DFT results

r2SCAN+rVV10 run on Rb₂NaMnO₄ [P2₁/m, #11], N at the O position (NO) (site 1 of 3), site fraction 1/16 finished: calculated HOMO-LUMO energy gap ΔE_HL = 0.638 eV
HSE06 run on Cu₂CdGeS₂Se₂ [C2, #5], Zn at the Cu position (ZnCu), site fraction 1/8 finished: calculated HOMO-LUMO energy gap ΔE_HL = 0.000 eV